compound	symmetry	system	method	remark	result
SiGe (F-43m) at a substitutional Zn doping level of 7.3×10²⁰ cm⁻³ (Si-site dopant fraction x = 3.12%)	-	ordered alloy, periodic dopants in charge state q = 0, undoped lattice parameters from r2SCAN, w/o SOC	HSE06 on r2SCAN geometries	this method missed its lab check; the band is ill-defined at some k-points; the mass is rough, as the band is strongly mixed	hole conductivity effective mass 0.358 m₀; ω$_p$ (unscreened) 2.37 eV
α-Al$_2$O$_3$	R$\bar{3}$c, #167	sodium at the aluminum position, charge 0, spin 1, about C1 symmetry, nucleus: Al with 6 O at 1.83 to 2.00 Å, 1.86 Å from the atom with the most spin, mean of 2 alike	DD-PBE0 on HSE06 geometries	the isotropic part lacks core polarization	isotropic hyperfine parameter a for ²⁷Al -8.63 MHz; ²⁷Al dipolar hyperfine coupling b (A$_∥$ = a$_{iso}$ + 2b) 0.51 MHz
H abstraction from Co(acac)3* by the Co(0001) surface to form Co(CH$_3$C(O)CHC(CH$_2$)O)(acac)2* and H*	-	acac: acetylacetonate	optB88-vdW//rev-vdW-DF2	the same calculation in rev-vdW-DF2 missed its lab check; close to its periodic image, so may depend on the cell's size; the barrier may be far too high, as the path may not begin at the reactant's lowest pose; it probably has a faster way to split	transition-state energy relative to the adsorbed reactant 0.68 eV; transition-state energy relative to the gas-phase reactant -1.87 eV
loss of one H atom from adsorbed CHC(O)CC(O)O to the Ir(100) surface, leaving CC(O)CC(O)O* and H*	-	-	RPBE//rev-vdW-DF2	not checked against measurements	Δ$_r$E for separately adsorbed species 0.26 eV
fluorinated monoclinic HfO$_2$($\bar{1}$11) surface at a F coverage of 18.3 nm⁻²	-	reaction HfH* + 3 F* → Hf vacancy + HfHF3(g) at a top Hf atom (originally bonded to 6 F; already out on the surface, 6.3 Å from its lattice site), rebuilt surface, 1.31 nm² simulation cell	r2SCAN+rVV10	not checked against measurements; the surface has many rebuilt forms, and lower ones may exist; the surface is metastable, as it has a lower form	desorption energy (E$_{des}$) of the etch product 2.49 eV
the reaction SiH(CH3)3* → Si(CH3)3* + H* on Mo(110) precovered with 5.3 Br per nm²	-	1.12 nm² cell	harmonic transition-state theory on rev-vdW-DF2	this method missed its lab check on clean surfaces' barriers; the layer rearranges into a higher form than its reference, and a lower one may exist; may be too fast, as any rise to the separated fragments isn't counted	base-10 logarithm of the forward reaction rate constant in s⁻¹ at 200 °C 10.3; base-10 logarithm of the forward reaction rate constant in s⁻¹ at 300 °C 10.5; base-10 logarithm of the forward reaction rate constant in s⁻¹ at 400 °C 10.7
zinc-blende GaAs	F-43m	Cu on Ga's site next to Ga on As's site, charge -2, atom: As with 1 Cu at 2.33 Å and 3 Ga at 2.43 to 2.45 Å, 2.3 Å from the defect	HSE06 ΔSCF on r2SCAN geometries	such values missed their lab check; one k-point can split like atoms by about 0.3 eV	As 3d BE shift vs. pristine crystal -0.81 eV
SiC (4H polytype, (0001) surface, each top Si singly H-terminated)	-	etch step (*C)3Si• + Cl2(g) → (*C)3SiCl + Cl(g) (the dangling bond taking Cl from Cl2), 0.98 nm² slab model	HSE06-D3(BJ)//r2SCAN+rVV10	on the hexagonally stacked one of this polytype's two terraces	calculated pre-reaction bandgap of the thin slab with surface states 2.21 eV; position of the slab's highest filled level prior to reaction, with the vacuum level set to zero -5.63 eV; energy of the lowest unoccupied state of the initial slab, referenced to vacuum -3.42 eV; calculated HOMO–LUMO gap of the thin slab after the step (including surface states, any gaseous product removed) 3.42 eV; top of the slab's occupied states relative to vacuum at the end of the step, with any evolved gas removed -6.67 eV; bottom of the slab's unoccupied states relative to vacuum at the end of the step, with any evolved gas removed -3.25 eV
HfF$_4$(100)	-	ligand transfer F* + SiCl(CH3)3 → Cl* + SiF(CH3)3, which hands Cl to a top Hf atom (originally bonded to 6 F), A = 1.52 nm² per surface cell	HSE06-D3(BJ)//r2SCAN+rVV10	not checked against measurements	energy of the deepest minimum found relative to the separated reactants -1.42 eV; ΔE$_r$ from the lowest-energy bound state found to the separated products 1.27 eV
cubic GaP	-	missing phosphorus atom paired with interstitial hydrogen, Q = +1, S = 1/2, point group ~Cs	DD-PBE0 on HSE06 geometries	this charge is never the stable one	N↑ − N↓ summed over all Ga atoms 0.61 electrons; N↑ − N↓ summed over all H atoms 0.11 electrons; N↑ − N↓ summed over all P atoms 0.28 electrons
gas-phase insertion Ti(N(CH3)2)2Cl2 + SiCl2 → Ti(N(CH3)2)2(SiCl3)Cl	-	-	ωB97X-D3(BJ)	-	d(Ti-Cl) for the reacting bond of reactant 1 2.23 Å; Ti-Cl Mayer BO (reacting bond, reactant 1) 1.03; Hirshfeld atomic charge on titanium in reactant 1 0.45 e
HCHO* → CH$_2$* + O* on Rh(111) precovered with 11.9 F/nm²	-	lateral cell area: 1.01 nm²	rev-vdW-DF2	this method missed its lab check on clean surfaces' barriers; the barrier may be too high, as the path starts above the reactants' lowest state; the layer rearranges into a higher form than its reference, and a lower one may exist	transition-state energy relative to the adsorbed reactant 3.08 eV; reverse activation barrier from the separately adsorbed products 2.04 eV; transition-state energy relative to the gas-phase reactant 1.86 eV; transition-state destabilisation relative to the clean surface, both energies referenced to the gas (positive = less stable) 1.89 eV
bare AlN(10-10)	-	ordered monolayer of the thiol C7H8S (R-SH → RS* + H*, R = benzyl, H* on a surface anion), 2.59 molecules per nm², 2 per cell	optB88-vdW on rev-vdW-DF2 geometries	this kind of calculation missed its lab check; such changes were mostly too negative	change in work function after coating, taken as the vacuum-level step with band bending neglected -0.90 eV
Hf on the Si site near the interface of HfO$_2$ on Si(001)	-	1.3 Å into the Si from interface 2, the lower (001) face of Si against HfO2, at a site bonded to 4 Si	DFT-HSE06	one site in one model; a metastable level; includes a wider rearrangement of the stack; its depth differs with its charge	E(+1/0) − E$_V$, with E$_V$ of Si 0.04 eV; E$_{CBM}$(Si) − ε(+1/0) 1.09 eV; (+1/0) charge transition level above the VBM of amorphous HfO$_2$ 2.89 eV; trap depth below the conduction band of amorphous HfO$_2$, +1/0 transition 2.66 eV
diffusion of the Mo vacancy along the (112)[1-10] symmetric tilt grain boundary in C11b MoSi2	-	-	DFT-r2SCAN	not checked against measurements	energy change on moving the defect from bulk MoSi$_2$ to the boundary (negative if energetically favourable) -0.91 eV
Ru$_2$Al$_3$	I4/mmm, #139	molybdenum diffusing by the vacancy mechanism, occupying the Al lattice site, associated with a missing Al atom	PBEsol on r2SCAN geometries	not checked against measurements	solute–vacancy binding energy (positive = attractive) 0.22 eV
a single Pt adatom on Pd(100)	-	-	transition-state theory on r2SCAN+rVV10 with PBEsol's prefactor	this method missed its lab check on barriers; the slab's magnetism may be an artefact; the prefactor is assumed, and may be tenfold off	per-path rate constant for adatom exchange with a surface atom at 25 °C 0.11 s⁻¹; per-path rate constant for adatom exchange with a surface atom at 100 °C 53 s⁻¹; per-path rate constant for adatom exchange with a surface atom at 250 °C 60000 s⁻¹; per-path rate constant for adatom exchange with a surface atom at 400 °C 2.9e+06 s⁻¹
reaction N$_2$* → 2 N* on Si-terminated NbSi$_2$(10$\bar{1}$2) precovered with 15.6 Si per nm²	-	lateral cell area: 1.53 nm²	RPBE//rev-vdW-DF2	the surface itself rearranges; the layer rearranges into a lower form than its reference; an adsorbed state may be short-lived; the layer has a lower arrangement that the search missed; the barrier may be far too high, as the path may not begin at the reactant's lowest pose; the layer is metastable	transition-state energy relative to the adsorbed reactant 1.94 eV
splitting of surface-bound CH$_2$CH into surface-bound C$_2$H$_2$ and H on the Al/Rh-terminated (110) face of RhAl already carrying 15.8 adsorbed aluminum atoms per square nanometer	-	lateral cell area: 1.01 nm²	r2SCAN+rVV10//rev-vdW-DF2	the same calculation in rev-vdW-DF2 missed its lab check on clean surfaces' barriers	transition-state destabilisation relative to the clean surface, both energies referenced to the gas (positive = less stable) 0.53 eV
(01$\bar{1}$2) face of α-AlF$_3$ after addition of one AlF$_3$ formula unit	-	reaction Al* + 3 F* + 2 iPrOH(g) → AlF(OiPr)2(g) + 2 HF(g) at the added Al atom (originally bonded to 5 F), A = 1.92 nm² per surface cell	ωB97M-V//r2SCAN+rVV10	r2SCAN+rVV10 missed its lab check on which materials etch	net reaction energy per atom removed 4.23 eV
non-crystalline Ta$_2$O$_5$ carrying 4.7 OH per nm² of surface	-	surface O atom (bonded to Ta, and to Si of the adsorbate; accepting an H bond from O; 1.1 Å below the adsorbate-free surface's top heavy atom) beside reacted SiH2Cl2 (split into ClH2Si (on O) and Cl (on Ta)), 0.79 nm⁻² coverage	r2SCAN on r2SCAN+rVV10 geometries	one small patch, and a learned potential made the glass; the surface is metastable, as it has a lower form; other products may be lower	ground-state Bader charge of O -1.46 e; Bader charge on O in the core-hole state, including the charge of the hole -0.85 e
wurtzite GaN	P63mc	Sc on Ga's site next to interstitial N, charge +2, spin 1/2, about Cs symmetry, nucleus: Ga with 4 N at 1.91 to 2.01 Å, 4.54 Å from the atom with the most spin, mean of 2 alike	DFT-HSE06	the isotropic part lacks core polarization	smallest-magnitude principal value of the ⁶⁹Ga hyperfine tensor 5.76 MHz; intermediate-magnitude principal value of the ⁶⁹Ga hyperfine tensor 5.95 MHz; ⁶⁹Ga principal hyperfine coupling constant (largest in magnitude) 9.31 MHz
the reaction cyclo[C(CH2CH3)(SiCl2)CHCHCHCH]* → (EtCp)* + SiCl2* on Ni/Si-terminated NiSi(010) (axes b < a < c)	-	-	RPBE//rev-vdW-DF2	may include a sideways shift of the top layer, which this method favours	transition-state energy relative to the adsorbed reactant 1.06 eV
CoSi$_2$	Fm$\bar{3}$m, #225	interstitial zinc	PBEsol on r2SCAN geometries	not checked against measurements; it pushes an atom of Co off its site	solution energy of Zn relative to bulk Zn 1.43 eV
free-standing (101) slab of tetragonal (P42/nmc) ZrO$_2$ with 6 cation layers	-	indexed on a 3.6 × 3.6 × 5.2 Å cell, with 2 H2O taken up on each face, doped with 2 N for O and 1 O vacancy per 45 Å² cell, dopants in the middle layers	one-shot HSE06 on r2SCAN+rVV10 orbitals and geometries	not checked against measurements; sensitive to the arrangement of H; the k-mesh can miss a band edge	IP (surface with the higher vacuum level) 7.04 eV; depth of the valence band maximum below the lower of the two surface vacuum levels 6.87 eV; depth of the conduction band minimum below the higher of the two surface vacuum levels 1.89 eV; depth of the conduction band minimum below the lower of the two surface vacuum levels 1.72 eV; calculated band gap (counting any surface states) 5.15 eV
gas-phase oxidative addition of CH$_4$ to Rh(CH$_2$CHCH$_2$)(CO)$_2$ to form RhH(CH$_2$CHCH$_2$)(CH$_3$)(CO)$_2$	-	-	transition-state theory with Eckart tunneling on CCSD(T)//ωB97X-D3(BJ)	the same calculation in ωB97M-V missed its lab check on rates; may be far slower at low pressure; its basis overbinds saddles with such heavy atoms, so the barrier is probably too low	log10 of the bimolecular rate constant in cm³/(molecule·s) at 100 °C (high-pressure limit) -34.2; log10 of the bimolecular rate constant in cm³/(molecule·s) at 200 °C (high-pressure limit) -29.7; log10 of the bimolecular rate constant in cm³/(molecule·s) at 300 °C (high-pressure limit) -26.7; log10 of the bimolecular rate constant in cm³/(molecule·s) at 400 °C (high-pressure limit) -24.6
NbOI$_2$-type NbOCl$_2$ monolayer	-	biaxially strained by -1%, initialized in a polar state and then relaxed	HSE06 on r2SCAN+rVV10 geometries	not checked against measurements	calculated band gap 1.79 eV
rutile-type TiO$_2$ with 2 substitutional In on the Ti sublattice and 2 interstitial H per 8-formula-unit cell	-	lowest-energy configuration found, zero stress, space group Pm, axes of the ideal rutile cell with a ≤ b	r2SCAN+rVV10	not checked against measurements; another form of the cell is lower in this method; undoped rutile TiO2 comes out much too soft; includes local shifts around the defects	mean Ti polar displacement along the a axis 0.003 Å; b component of the average Ti polar displacement 0.050 Å; avg. Ti polar shift ∥ c 0.000 Å
TiSi	Pnma, #62	interstitial platinum	RPBE on r2SCAN geometries	not checked against measurements; it pushes an atom of Si off its site	solution energy of Pt relative to bulk Pt 2.67 eV
breakdown of RuCl(CO)$_3$ already adsorbed on Al/Ru-terminated RuAl(110) into RuCl(CO)$_2$* and CO*	-	-	RPBE//rev-vdW-DF2	this method puts whole depositions too far uphill	Δ$_r$E for separately adsorbed species -0.49 eV
the reaction MoF4* → MoF3* + F* on Si-terminated Mo3Si(110) precovered with 17.7 Si per nm²	-	1.35 nm² cell	rev-vdW-DF2	this method puts whole depositions too far uphill; the surface itself rearranges; an adsorbed state may be short-lived; the search may have missed a lower arrangement of the layer	Δ$_r$E for separately adsorbed species -1.45 eV
amorphous Ga-Zn oxide (Ga:Zn = 1:5)	-	O atom (bonded to 1 Ga and 2 Zn; 3.37 Å from the defect) at an O vacancy (charge 0; the missing O was bonded to 1 Ga and 2 Zn; nearest metals Ga at 1.5 Å, Zn at 1.5 Å, Zn at 1.8 Å, Ga at 3.1 Å and Zn at 3.2 Å)	LAK on r2SCAN geometries	such values missed their lab check; a learned potential made the glass	¹⁷O quadrupolar coupling constant C_Q 4.41 MHz